Relaxed structures from a DFT study of Cd on In's site at the In core of the 30° Shockley partial in InP (F-43m)

They can include metastable forms and reference structures, such as a clean host or a free molecule. Learned potentials proposed many of the starting structures, and made any amorphous part.

The defect in the dipole's cell (CdIn287P288, charge -1), relaxed in r2SCAN:
576
Lattice="22.3452 -20.4671 0.9988 21.172 20.4671 -0.9253 0 0 16.707" pbc="T T T"
P 13.006 9.797 -0.412
In 27.55 7.216 -0.255
P 27.512 9.774 -0.255
In 15.437 10.637 -0.274
In 29.907 10.641 -0.339
P 17.895 6.389 -0.229
P 25.142 6.373 -0.196
In 20.314 7.23 -0.192
P 20.284 9.784 -0.207
In 22.696 10.631 -0.202
P 15.469 13.19 -0.25
P 22.698 13.187 -0.161
In 17.887 14.049 -0.169
In 25.103 14.037 -0.196
In 25.22 3.816 -0.137
P 17.976 16.604 -0.07
P 25.131 16.592 -0.112
In 15.859 0.445 0.033
In 22.941 0.414 0.021
In 20.39 17.47 -0.049
P 13.522 -0.478 0.14
In 27.995 -2.98 0.23
In 13.547 -3.033 0.295
P 32.983 -3.73 0.352
In 11.175 -6.568 0.487
In 32.958 -6.305 0.467
P 11.226 -4.051 0.497
P 8.736 -7.282 0.623
In 6.345 -3.004 0.741
In 35.447 -2.933 0.827
P 6.395 -0.44 0.876
In 4.06 0.471 0.998
P 42.967 -0.438 1.107
In 40.566 0.422 1.169
P 4.409 3.006 1.249
P 35.631 -0.393 1.285
In 6.859 3.839 1.306
P 6.923 6.394 1.421
In 35.927 3.891 1.528
P 9.976 -0.635 1.634
P 35.966 6.444 1.566
In 9.361 7.215 1.615
P 11.893 2.925 1.718
P 33.523 3.126 1.693
In 31.145 7.287 1.707
P 31.128 9.835 1.735
In 11.799 10.686 1.659
In 14.303 3.832 1.843
P 14.244 6.387 1.761
P 28.761 6.385 1.829
P 16.656 9.784 1.824
In 26.311 10.626 1.84
In 28.829 3.822 1.887
P 21.524 6.377 1.903
In 16.671 7.23 1.851
In 23.937 7.223 1.893
P 23.903 9.78 1.883
In 19.074 10.636 1.881
P 19.094 13.192 1.921
P 26.305 13.183 1.877
In 21.505 14.046 1.938
P 31.267 -0.452 1.979
P 19.183 2.976 1.952
P 26.427 2.969 1.957
In 21.597 3.822 1.967
P 21.573 16.603 2.035
In 23.979 17.47 2.005
P 24.175 -0.44 2.108
In 12.245 0.414 2.144
In 19.347 0.427 2.132
In 26.579 0.414 2.069
P 16.945 -0.425 2.184
P 19.533 -17.482 2.305
In 21.936 -16.619 2.255
P 22.007 -14.059 2.339
In 24.421 -13.208 2.343
In 21.994 -6.391 2.339
P 21.925 -3.836 2.262
P 29.235 -3.834 2.35
In 17.1 -2.979 2.299
In 24.34 -2.992 2.268
In 33.52 0.653 2.33
In 17.199 -13.193 2.402
P 17.2 -10.637 2.43
P 24.446 -10.649 2.372
In 19.608 -9.793 2.378
In 26.868 -9.802 2.415
P 19.582 -7.236 2.359
P 26.858 -7.244 2.382
P 14.706 -3.846 2.41
In 31.664 -2.952 2.377
In 14.75 -6.404 2.45
In 29.284 -6.39 2.453
In 9.962 -3.101 2.479
P 31.73 -10.678 2.558
In 12.373 -9.82 2.57
P 12.355 -7.268 2.612
P 34.166 -7.209 2.591
In 7.532 -6.435 2.719
In 36.604 -6.389 2.822
P 7.56 -3.883 2.779
In 7.825 0.434 2.806
P 36.66 -3.833 2.925
In 39.106 -3.01 3.02
P 2.978 -0.437 3.106
P 39.375 -0.459 3.244
In 0.586 0.436 3.167
In 36.98 0.368 3.355
P 8.136 2.933 3.378
P 37.099 2.958 3.579
In 10.593 3.732 3.745
P 10.585 6.314 3.727
In 34.771 7.269 3.671
In 32.381 3.982 3.808
P 32.342 6.514 3.798
In 13.002 7.222 3.832
P 13.006 9.792 3.769
In 29.923 10.658 3.835
In 27.556 7.234 3.918
P 27.523 9.792 3.92
In 15.433 10.642 3.9
P 15.457 13.202 3.926
P 15.525 2.972 3.969
P 30.034 2.966 3.964
In 17.954 3.817 4.026
In 25.219 3.822 4.037
P 17.889 6.372 3.95
P 25.15 6.379 3.979
In 20.308 7.223 3.986
P 20.287 9.78 3.97
In 22.7 10.634 3.976
P 22.717 13.193 4.015
In 17.88 14.045 4.012
In 25.124 14.052 3.981
In 30.127 0.384 4.107
P 22.814 2.971 4.063
P 17.947 16.601 4.118
P 25.195 16.614 4.064
In 20.364 17.464 4.131
P 27.732 -0.451 4.196
P 20.58 -0.436 4.206
In 15.66 0.428 4.236
In 22.976 0.42 4.187
P 23.133 -17.472 4.342
In 25.551 -16.61 4.344
In 20.716 -2.988 4.344
In 18.316 -16.631 4.401
P 25.63 -14.052 4.436
In 20.795 -13.21 4.432
P 23.207 -7.241 4.435
P 18.314 -3.839 4.38
P 25.563 -3.844 4.374
In 27.988 -2.994 4.414
P 13.22 -0.433 4.37
P 18.388 -14.065 4.478
In 28.054 -13.204 4.501
P 20.812 -10.648 4.464
P 28.093 -10.642 4.515
In 15.999 -9.8 4.53
In 23.227 -9.799 4.457
P 15.973 -7.247 4.521
In 18.376 -6.394 4.45
In 25.629 -6.4 4.459
P 32.99 -3.724 4.537
In 13.474 -2.985 4.477
P 13.599 -10.653 4.627
In 30.522 -9.788 4.626
P 30.536 -7.217 4.563
In 11.112 -6.359 4.674
In 32.96 -6.305 4.653
P 11.057 -3.766 4.691
P 8.731 -7.255 4.799
In 6.435 -2.997 4.91
In 35.461 -2.969 5.021
P 6.741 -0.437 5
In 4.294 0.43 5.14
In 33.596 0.65 5.13
P 42.884 -0.442 5.297
In 40.489 0.424 5.38
P 4.447 2.985 5.415
P 35.843 -0.47 5.493
In 6.884 3.821 5.464
P 6.934 6.383 5.584
In 35.953 3.889 5.685
P 35.975 6.442 5.746
In 9.365 7.214 5.784
In 11.798 10.684 5.837
P 11.841 2.889 5.925
P 33.564 3.103 5.866
P 14.23 6.362 5.943
In 31.139 7.294 5.905
P 31.125 9.84 5.915
In 14.273 3.8 6.032
In 28.817 3.827 6.032
P 28.755 6.389 6.002
In 16.659 7.217 6.024
P 16.651 9.774 5.993
In 26.309 10.62 6.018
P 19.19 2.975 6.127
P 26.417 2.97 6.13
In 21.603 3.822 6.144
P 21.526 6.376 6.08
In 23.938 7.221 6.068
P 23.901 9.777 6.061
In 19.071 10.629 6.055
P 19.096 13.185 6.092
P 26.298 13.175 6.061
In 21.508 14.045 6.108
P 31.47 -0.383 6.182
P 21.579 16.603 6.196
In 23.984 17.478 6.16
P 16.967 -0.435 6.281
P 24.147 -0.445 6.299
In 19.363 0.426 6.268
In 26.541 0.414 6.271
In 21.92 -16.617 6.434
P 21.92 -3.839 6.446
In 24.334 -2.995 6.446
P 19.512 -17.481 6.482
P 21.999 -14.057 6.516
In 24.413 -13.198 6.521
P 24.446 -10.64 6.548
P 19.578 -7.237 6.543
In 21.991 -6.394 6.519
P 14.707 -3.856 6.536
P 29.26 -3.812 6.524
In 17.099 -2.987 6.455
In 17.204 -13.192 6.579
P 17.201 -10.636 6.615
In 19.609 -9.794 6.558
In 26.869 -9.793 6.595
P 26.866 -7.234 6.559
In 14.755 -6.412 6.608
In 29.294 -6.374 6.633
In 31.691 -2.909 6.574
In 12.102 0.406 6.565
P 31.73 -10.681 6.733
In 12.372 -9.825 6.707
P 12.357 -7.274 6.701
P 34.162 -7.213 6.773
In 7.525 -6.45 6.909
In 9.926 -3.1 6.92
In 36.6 -6.396 7.017
P 7.528 -3.902 7.002
P 36.643 -3.843 7.123
In 39.081 -2.998 7.214
P 3.007 -0.426 7.193
In 7.681 0.45 7.233
In 0.607 0.435 7.285
P 39.309 -0.443 7.469
In 36.91 0.444 7.628
P 8.091 2.968 7.581
P 9.932 -0.627 7.745
P 37.097 3.005 7.769
In 34.759 7.279 7.845
In 10.561 3.75 7.941
P 10.575 6.326 7.906
P 13.005 9.793 7.946
In 32.369 3.897 7.961
P 32.351 6.455 7.964
In 12.997 7.224 8.009
In 29.906 10.642 8.015
P 15.555 2.978 8.142
P 29.999 2.997 8.13
P 17.894 6.389 8.127
In 27.549 7.217 8.099
P 20.283 9.784 8.149
P 27.512 9.774 8.099
In 15.437 10.631 8.074
P 15.47 13.183 8.098
In 30.186 0.446 8.22
P 22.811 2.967 8.244
In 17.969 3.839 8.197
In 25.219 3.816 8.219
P 25.142 6.373 8.159
In 20.313 7.23 8.162
In 22.696 10.63 8.153
P 22.698 13.186 8.194
In 17.887 14.048 8.182
In 25.102 14.036 8.159
P 25.131 16.592 8.244
P 27.784 -0.435 8.341
P 17.971 16.602 8.28
In 20.386 17.468 8.3
P 20.534 -0.432 8.392
In 15.859 0.445 8.387
In 22.941 0.413 8.376
P 23.139 -17.474 8.506
In 25.559 -16.613 8.502
P 25.567 -3.838 8.545
In 20.7 -2.985 8.522
P 13.522 -0.478 8.494
In 18.326 -16.624 8.59
P 25.632 -14.056 8.601
In 20.796 -13.207 8.614
P 20.816 -10.647 8.642
In 23.229 -9.798 8.636
P 23.212 -7.241 8.61
In 18.361 -6.39 8.629
In 25.631 -6.394 8.634
P 18.292 -3.832 8.559
In 13.547 -3.033 8.649
In 27.989 -2.981 8.579
P 18.391 -14.061 8.658
In 28.06 -13.218 8.668
P 28.092 -10.654 8.689
In 15.983 -9.796 8.708
P 15.953 -7.237 8.702
P 30.531 -7.224 8.742
P 32.975 -3.734 8.723
P 13.572 -10.628 8.803
In 30.519 -9.794 8.803
In 11.175 -6.567 8.841
In 32.955 -6.31 8.839
P 11.226 -4.05 8.851
P 8.736 -7.282 8.977
In 6.346 -3.004 9.096
In 35.434 -2.944 9.225
P 6.395 -0.44 9.23
In 4.059 0.47 9.352
P 42.96 -0.439 9.459
In 40.557 0.416 9.537
P 4.408 3.005 9.603
P 35.63 -0.404 9.659
In 6.858 3.837 9.66
P 6.922 6.392 9.774
In 35.925 3.881 9.881
P 35.966 6.437 9.916
P 9.976 -0.635 9.988
P 33.521 3.114 10.048
In 9.36 7.213 9.969
In 11.796 10.689 10.015
P 11.893 2.925 10.072
P 14.244 6.387 10.116
In 31.145 7.285 10.058
P 31.128 9.834 10.086
In 14.302 3.832 10.197
In 28.829 3.822 10.242
P 28.761 6.385 10.182
In 16.669 7.235 10.205
In 23.936 7.223 10.248
P 16.652 9.789 10.179
P 23.902 9.78 10.238
In 19.07 10.64 10.235
In 26.31 10.626 10.195
P 26.304 13.183 10.232
P 31.266 -0.468 10.334
P 19.183 2.976 10.306
P 26.427 2.968 10.31
In 21.597 3.823 10.322
P 21.524 6.377 10.258
P 19.088 13.195 10.277
In 21.5 14.048 10.292
In 26.58 0.411 10.425
P 21.566 16.605 10.387
In 23.973 17.469 10.358
P 16.945 -0.425 10.538
P 24.175 -0.441 10.461
In 12.245 0.414 10.497
In 19.347 0.428 10.486
In 21.932 -16.622 10.609
P 21.925 -3.837 10.614
In 24.34 -2.993 10.62
P 19.529 -17.486 10.659
P 22.004 -14.062 10.692
In 24.418 -13.212 10.696
P 24.442 -10.653 10.725
In 19.607 -9.795 10.731
P 26.85 -7.25 10.734
P 19.581 -7.238 10.712
In 21.993 -6.392 10.692
P 29.21 -3.842 10.694
In 17.101 -2.979 10.653
In 33.515 0.642 10.712
In 17.196 -13.196 10.756
P 17.199 -10.639 10.783
In 26.863 -9.807 10.769
In 14.75 -6.404 10.803
In 29.274 -6.395 10.81
P 14.707 -3.846 10.763
In 9.962 -3.101 10.834
In 31.64 -2.976 10.761
P 31.728 -10.682 10.913
In 12.373 -9.82 10.924
P 12.355 -7.268 10.966
P 34.167 -7.213 10.951
In 7.531 -6.435 11.073
P 7.56 -3.883 11.133
In 36.606 -6.373 11.167
In 7.825 0.433 11.16
P 36.648 -3.847 11.276
In 39.067 -3.024 11.368
P 2.975 -0.438 11.459
In 0.582 0.432 11.521
P 39.363 -0.468 11.601
P 8.136 2.933 11.732
In 36.966 0.364 11.757
P 37.101 2.964 11.93
In 34.773 7.267 12.022
In 10.593 3.732 12.098
P 10.585 6.314 12.08
P 32.343 6.514 12.149
P 13.006 9.794 12.123
In 32.38 3.982 12.158
In 13.001 7.225 12.186
In 29.924 10.657 12.187
P 15.526 2.973 12.323
P 30.035 2.965 12.316
P 17.888 6.376 12.305
P 25.151 6.379 12.333
In 20.307 7.226 12.34
In 27.557 7.234 12.272
P 20.285 9.783 12.324
P 27.523 9.792 12.274
In 22.698 10.636 12.33
In 15.43 10.656 12.256
P 15.447 13.21 12.283
In 25.121 14.052 12.334
P 22.815 2.971 12.417
In 17.954 3.82 12.38
In 25.22 3.821 12.391
P 22.713 13.195 12.369
In 17.868 14.055 12.366
P 25.191 16.615 12.417
P 27.737 -0.452 12.549
In 22.977 0.418 12.541
In 30.136 0.382 12.46
P 17.933 16.609 12.47
In 20.349 17.463 12.482
P 20.581 -0.437 12.56
In 15.66 0.429 12.589
P 23.13 -17.475 12.695
In 25.547 -16.613 12.698
P 18.316 -3.839 12.734
P 25.558 -3.846 12.728
In 20.719 -2.989 12.698
P 13.22 -0.433 12.723
In 18.314 -16.628 12.757
P 18.389 -14.062 12.832
P 25.626 -14.056 12.789
In 20.795 -13.208 12.787
P 20.811 -10.647 12.818
In 23.226 -9.8 12.811
P 23.205 -7.242 12.788
In 18.376 -6.394 12.804
In 25.626 -6.401 12.813
In 13.475 -2.984 12.83
In 27.983 -2.998 12.766
In 28.05 -13.209 12.854
P 28.086 -10.65 12.869
In 16 -9.8 12.883
P 15.973 -7.246 12.874
P 30.525 -7.231 12.914
P 32.964 -3.731 12.863
P 13.6 -10.654 12.979
In 30.514 -9.795 12.98
In 11.112 -6.359 13.027
In 32.938 -6.283 12.996
P 11.057 -3.766 13.044
P 8.731 -7.256 13.153
In 6.433 -2.997 13.263
Cd 35.425 -2.973 13.369
P 6.74 -0.437 13.353
In 4.293 0.429 13.493
In 33.629 0.651 13.513
P 42.882 -0.443 13.651
In 40.483 0.416 13.734
P 4.447 2.984 13.768
In 6.883 3.821 13.818
P 35.846 -0.471 13.876
P 6.935 6.383 13.937
In 35.955 3.892 14.036
P 35.976 6.447 14.099
In 9.366 7.216 14.138
P 33.562 3.115 14.218
In 11.798 10.7 14.187
P 11.841 2.89 14.279
P 14.23 6.364 14.297
In 31.14 7.294 14.256
P 16.648 9.78 14.349
P 31.126 9.84 14.268
In 14.273 3.802 14.385
In 28.819 3.827 14.384
P 21.526 6.377 14.432
P 28.757 6.389 14.355
In 16.658 7.223 14.379
In 23.939 7.221 14.42
P 23.901 9.777 14.413
In 19.068 10.634 14.409
In 26.309 10.62 14.371
P 19.091 13.19 14.445
P 26.298 13.176 14.414
P 31.478 -0.382 14.532
P 19.19 2.976 14.48
P 26.419 2.969 14.484
In 21.603 3.822 14.496
In 21.503 14.048 14.462
P 21.573 16.606 14.548
In 23.98 17.478 14.513
P 16.967 -0.435 14.634
In 19.363 0.426 14.621
In 26.544 0.412 14.622
P 24.149 -0.445 14.654
P 19.511 -17.485 14.834
In 21.916 -16.619 14.787
P 21.922 -3.838 14.802
In 17.1 -2.987 14.809
In 24.337 -2.995 14.803
P 21.999 -14.058 14.87
In 17.205 -13.189 14.932
In 24.412 -13.199 14.874
P 24.445 -10.641 14.902
In 19.61 -9.792 14.912
In 26.868 -9.794 14.948
P 19.579 -7.235 14.897
P 26.864 -7.235 14.912
In 21.992 -6.393 14.874
P 14.708 -3.855 14.89
P 29.249 -3.812 14.88
In 31.687 -2.919 14.885
In 12.102 0.407 14.919
P 17.202 -10.632 14.968
In 14.756 -6.411 14.961
In 29.292 -6.373 14.98
P 31.732 -10.68 15.085
In 12.373 -9.825 15.059
P 12.358 -7.275 15.054
P 34.166 -7.2 15.113
In 7.525 -6.45 15.262
In 9.926 -3.1 15.273
In 36.601 -6.356 15.376
P 7.528 -3.903 15.354
P 36.652 -3.824 15.474
P 3.007 -0.426 15.547
In 39.061 -3 15.576
In 0.608 0.435 15.636
In 7.681 0.45 15.587
P 39.308 -0.44 15.828
In 36.911 0.477 15.948
P 8.091 2.969 15.935
P 9.932 -0.626 16.098
P 37.104 3.031 16.129
In 34.761 7.281 16.198
In 10.561 3.752 16.295
In 32.368 3.904 16.309
P 10.576 6.328 16.259
P 32.351 6.461 16.32
In 12.997 7.228 16.361
P 15.555 2.978 16.495
P 30.001 2.998 16.483
In 17.969 3.839 16.55
In 30.187 0.445 16.558
P 22.811 2.967 16.597
P 20.534 -0.432 16.745
P 27.786 -0.434 16.696
P 23.139 -17.474 16.859
In 18.333 -16.615 16.941
In 25.559 -16.612 16.855
P 18.292 -3.831 16.913
P 25.571 -3.836 16.905
In 20.701 -2.984 16.876
P 18.395 -14.052 17.011
P 25.633 -14.055 16.954
In 20.8 -13.203 16.966
In 28.061 -13.216 17.02
P 28.094 -10.652 17.042
P 20.819 -10.643 16.996
In 23.232 -9.795 16.99
P 23.214 -7.238 16.965
In 18.362 -6.389 16.983
In 25.634 -6.392 16.988
In 15.983 -9.794 17.061
P 15.953 -7.236 17.056
P 30.533 -7.221 17.091
P 13.573 -10.626 17.157
In 30.521 -9.791 17.152
